Computed values

crystal  symmetry  case  functional  remark  isotropic ⁵⁵Mn hyperfine coupling a [MHz]  axial ⁵⁵Mn hyperfine coupling b (A∥ = a + 2b) [MHz]
wurtzite gallium(III) nitride  No. 186  cadmium dopant on a gallium site complexed with a manganese dopant on a gallium site, charge 0, spin 3/2, about Cs symmetry, nucleus: Mn with 4 N at 1.79 to 1.94 Å, part of the defect and with the most spin  PBEsol on HSE06 geometries  transition-metal guests' couplings missed their lab check; the orbital term is left out, and may be large  -81.8  -41.5